Q: What does DFT (r2SCAN) give for C on Si's site next to a vacancy of Si in 4H-SiC (P63mc) (4H polytype, charge -2, Cs symmetry, local vibrational mode: the 2nd highest of 4 found about its light atoms, mostly of atoms other than the defect's C, in a phonon gap) (remark: its lab check passed, but had no case like this; the ground state's spin is unsure; further local modes may be missing)?
A: The harmonic vibrational frequency shift on substituting ¹³C for the defect's ¹²C is -0.9 cm⁻¹.

Task: estimate the DFT (r2SCAN) result for a pair made of a lithium-for-gallium substitution and a silicon-for-gallium substitution in beta-Ga$_2$O$_3$ (charge +1, at a 4-fold site of Ga, C1 symmetry, local vibrational mode: the highest of 3, mainly a stretch of O-Si) (remark: its lab check passed, but had no case like this).
Answer: Δω$_{harm}$ (²⁸Si→³⁰Si at defect Si) -11.9 cm⁻¹ and ¹⁶O → ¹⁸O isotope shift of the harmonic frequency for an O atom 1.60 Å from the defect Si atom -32.4 cm⁻¹

Q: What does DFT (r2SCAN) give for a pair made of a boron-for-magnesium substitution and a boron-for-magnesium substitution in MgO (charge +2, Ci symmetry, local vibrational mode: the 8th highest of 8, shared by the defect's B and B) (remark: its lab check passed, but had no case like this)?
A: The harmonic isotope shift for ¹¹B → ¹⁰B at both B atoms of the defect is 21.6 cm⁻¹.

Q: What does DFT (r2SCAN) give for a pair made of an oxygen-for-nitrogen substitution and the hydrogen interstitial in cubic BN (charge 0, C3v symmetry, local vibrational mode: the 2nd highest of 2, a bend or wag of H across its bond to B, 2-fold degenerate)?
A: The deuterium isotopic shift Δν in the harmonic approximation (D substituted for the defect H) is -504.8 cm⁻¹ and the ν(H)/ν(D) (harmonic, H → D at the defect) is 1.362.

Task: estimate the DFT (r2SCAN) result for a pair made of a native oxygen interstitial and a native oxygen interstitial in hexagonal La$_2$O$_3$ (P$\bar{3}$m1, trigonal) (charge -2, at a 6-fold site of O, C1 symmetry, local vibrational mode: the 4th highest of 6) (remark: its lab check passed, but had no case like this; may lie within the host's longitudinal optical band).
Answer: change in harmonic vibrational wavenumber when oxygen-18 replaces both oxygen-16 atoms of the defect -3.7 cm⁻¹

Q: What does DFT (r2SCAN) give for a pair made of a nitrogen-for-oxygen substitution and a silicon-for-zinc substitution in ZnO (charge +1, Cs symmetry, local vibrational mode: the 7th highest of 10, in a phonon gap) (remark: its lab check passed, but had no case like this)?
A: The Δω$_{harm}$ (²⁸Si→³⁰Si at defect Si) is -0.6 cm⁻¹ and the harmonic ¹⁴N → ¹⁵N isotope shift for the defect N atom is -1.0 cm⁻¹.

Task: estimate the DFT (r2SCAN) result for a pair made of a boron-for-aluminum substitution and an yttrium-for-aluminum substitution in AlN (charge -1, Cs symmetry, local vibrational mode: the 3rd highest of 3, mostly of atoms other than the defect's B, in a phonon gap) (remark: its lab check passed, but had no case like this).
Answer: harmonic vibrational frequency shift on substituting ¹⁰B for the defect's ¹¹B 1.5 cm⁻¹

Q: What does DFT (r2SCAN) give for Al on Ga's site next to interstitial N in wurtzite GaN (P63mc) (charge +2, C1 symmetry, local vibrational mode: the 5th highest of 8, in a phonon gap) (remark: its lab check passed, but had no case like this)?
A: The harmonic ¹⁴N → ¹⁵N isotope shift for the defect N atom is -3.2 cm⁻¹.

Task: estimate the DFT (r2SCAN) result for Si on Hf's site in HfZrO4 (Pc) (polar orthorhombic phase, Hf and Zr in alternate (001) planes, charge -1, C1 symmetry, local vibrational mode: the only one, mainly a stretch of O-Si) (remark: its lab check passed, but had no case like this).
Answer: Δω$_{harm}$ (²⁸Si→³⁰Si at defect Si) -5.5 cm⁻¹ and ¹⁶O → ¹⁸O isotope shift of the harmonic frequency for an O atom 1.67 Å from the defect Si atom -28.0 cm⁻¹

Task: estimate the DFT (r2SCAN) result for C on S's site in 2H-WS2 (P63/mmc) (2H polytype, at the measured lattice, charge -1, C3v symmetry, local vibrational mode: the 2nd highest of 2).
Answer: harmonic vibrational frequency shift on substituting ¹³C for the defect's ¹²C -22.5 cm⁻¹

Q: What does DFT (r2SCAN) give for a pair made of a zirconium vacancy and the hydrogen interstitial in zircon-type ZrSiO$_4$ (charge -1, C1 symmetry, local vibrational mode: the 2nd highest of 3, mainly a stretch of Si-O, in a phonon gap) (remark: its lab check passed, but had no case like this)?
A: The change in harmonic vibrational frequency upon ¹⁸O labeling of the ¹⁶O atom of the defect is -25.2 cm⁻¹ and the change in harmonic wavenumber when one silicon-28 atom 1.71 Å from the defect's oxygen is replaced by silicon-30 is -6.7 cm⁻¹.

Task: estimate the DFT (r2SCAN) result for a pair made of a hafnium-for-yttrium substitution and a silicon-for-yttrium substitution in cubic Y$_2$O$_3$ (charge -1, C1 symmetry, local vibrational mode: the 2nd highest of 2 found about its light atoms, mainly a stretch of O-Si) (remark: its lab check passed, but had no case like this).
Answer: Δω$_{harm}$ (²⁸Si→³⁰Si at defect Si) -5.7 cm⁻¹ and ¹⁶O → ¹⁸O isotope shift of the harmonic frequency for an O atom 1.72 Å from the defect Si atom -23.9 cm⁻¹

Q: What does DFT (r2SCAN) give for a pair made of a zirconium-for-indium substitution and a native oxygen interstitial in bixbyite In$_2$O$_3$ (Ia$\bar{3}$, cubic) (charge -1, C1 symmetry, local vibrational mode: the 4th highest of 5, mostly of atoms other than the defect's O) (remark: its lab check passed, but had no case like this; may lie within the host's longitudinal optical band)?
A: The change in harmonic vibrational frequency upon ¹⁸O labeling of the ¹⁶O atom of the defect is -3.0 cm⁻¹.

Q: What does DFT (r2SCAN) give for a pair made of a magnesium-for-aluminum substitution and the hydrogen interstitial in rhombohedral perovskite LaAlO$_3$ (charge 0, C1 symmetry, local vibrational mode: the 4th highest of 4, mostly of atoms other than the defect's H and Mg) (remark: its lab check passed, but had no case like this; may depend on the cell's size and k-points; may lie within the host's longitudinal optical band)?
A: The Δω$_{harm}$ (²⁴Mg → ²⁶Mg at the defect Mg) is -1.0 cm⁻¹.

Q: What does DFT (r2SCAN) give for a pair made of a carbon-for-sulfur substitution and a fluorine-for-sulfur substitution in 2H-MoS$_2$ (2H polytype, at the measured lattice, charge -1, Cs symmetry, local vibrational mode: the highest of 4)?
A: The harmonic vibrational frequency shift on substituting ¹³C for the defect's ¹²C is -26.5 cm⁻¹.

Q: What does DFT (r2SCAN) give for a pair made of a tellurium-for-phosphorus substitution and the hydrogen interstitial in GaP (charge 0, C3v symmetry, local vibrational mode: the highest of 2, mainly a stretch of Ga-H) (remark: the cell may be too small)?
A: The deuterium isotopic shift Δν in the harmonic approximation (D substituted for the defect H) is -485.8 cm⁻¹ and the ν(H)/ν(D) (harmonic, H → D at the defect) is 1.407.